DFT results

- Sn2ZnO3 in C2/m: DFT (LDA) (remark: doubtful: it includes the strain energy of another functional's geometry) formation energy -1.5 eV atom⁻¹